Simulation summary

[PBEsol, at 300 K with vibrations] Ga2HfO4 (space group P2/m): PBEsol volume at 300 K including vibrational effects = 14.35 Å^3/atom